Computed values

Calculations on K2B4BiPO12 [P-1] with r2SCAN+rVV10 (remark: doubtful: it includes the strain energy of another functional's geometry) yield an energy of mixing ΔE_mix (reference states: KB2BiO6 and KB2PO6, both in space group R-3) of 23.87 meV/atom.